First-principles data

Calculations on a Sn dopant on an In site in chalcopyrite CuInTe2 (on 1 of 8 sublattice sites) with MACE-MPA-0 (machine-learned potential) yield a substitution energy E_sub of 0.66 eV.
With DFT-PBE, we obtain for an In dopant on a Sn site (site 2 of 2) in Hf1 O8 Sn3 (space group P2/m) (on 1 of 6 sublattice sites) a substitution energy E_sub of 2.15 eV.